Simulation summary

N12 predicts that Rb3OI [Pm-3m] (remark: doubtful) has an ε_s of 12.6.